formula  system  functional  remark  result
bare α-Al2O3(0001)  I atom (bonded to Al of the surface; one of 2 alike) of reacted SiH2I2 (split into SiH (on O), H (on Al) and 2 × I (on Al)), coverage 0.73 per nm²  PBEsol ΔSCF on r²SCAN+rVV10 geometries  its lab check passed, but had no case like this; other products may be lower  I 3d5/2 core ionization energy (relative to the vacuum level of the surface with no adsorbate, calibrated using one experimental peak) 623.75 eV
hydroxylated monoclinic HfO2(-111), with 2.3 terminal OH and 2.3 bridging OH per nm²  I atom (bonded to Hf of the surface; accepting an H bond from O) of reacted HI (split into I (on Hf) and H (on O)), coverage 0.76 per nm²  PBEsol ΔSCF on r²SCAN+rVV10 geometries  its lab check passed, but had no case like this; other products may be lower  I 3d5/2 core ionization energy (relative to the vacuum level of the surface with no adsorbate, calibrated using one experimental peak) 623.73 eV
bare Ir(111) slab  I atom (bonded to Hf, and to 3 Ir of the surface) of intact adsorbed HfI4, adsorbed at a surface density of 0.98 × 10¹⁴ per cm²  PBEsol ΔSCF on r²SCAN+rVV10 geometries  its lab check passed, but had no case like this; partly dissociated, with a bond stretched by over 18%; at best metastable, as a reacted form is lower  EB(I 3d5/2) (EF = 0, calibrated to one experimental line) 620.04 eV
bare RuAl(110)  I atom (bonded to Ti, and to 2 Ru of the surface; one of 3 alike) of intact adsorbed TiI4, coverage 1.00 per nm²  PBEsol ΔSCF on r²SCAN+rVV10 geometries  its lab check passed, but had no case like this; partly dissociated, with a bond stretched by over 18%; at best metastable, as a reacted form is lower  EB(I 3d5/2) (EF = 0, calibrated to one experimental line) 620.02 eV